DFT results

With hybrid DFT (HSE06), we obtain for NiMn3O8·4H2O [P-1] a calculated VBM–CBM gap of 2.34 eV.
Calculations on Ga31HfSb32 [P-43m] with r²SCAN+rVV10 yield a ρ_calc of 5.64 g/cc, a formation energy ΔEcp relative to the most competing phases of 41 meV per atom and a cohesive energy per atom of 3.15 eV atom⁻¹.
With DFT (r2SCAN), we obtain for Ba3InIrO3 [P4/nmm] a ρ_calc of 7.47 g/cc, a formation energy ΔEcp relative to the most competing phases of 149 meV per atom, a cohesive energy per atom of 4.98 eV atom⁻¹ and a density of states at the Fermi energy of 0.28 per eV per atom.
Calculations on K2SbH [P31] with r²SCAN+rVV10 yield a ρ_calc of 2.31 g/cc, a formation energy ΔEcp relative to the most competing phases of 37 meV per atom and a cohesive energy per atom of 2.17 eV atom⁻¹.
Calculations on the (0 1 7) facet of Ac3Cu4Si4 [Immm] with DFT (r2SCAN) yield a work function of 3.35 eV.
With DFT (r2SCAN), we obtain for the (1 1 1) facet of CMn2 [Pbcn] a surface energy of 1.90 J/m2.
Calculations on Sc5SiTe5 [C2/m] with r²SCAN+rVV10 yield a specific surface energy of the easiest face in its most favourable termination of 0.54 J/m2 and an electron work function for the energetically most favorable surface orientation and termination of 4.08 eV.
With hybrid DFT (HSE06), we obtain for Ca3Li4N6Si2 [C2/c] a calculated minimum direct band gap of 3.98 eV.